Computed values

formula & symmetry & theory & density of states within about 0.2 eV of the Fermi energy [states/eV per atom] \\
\hline
orthorhombic Ru₂WNbTa₂ & No. 65 & HSEsol & 0.378 \\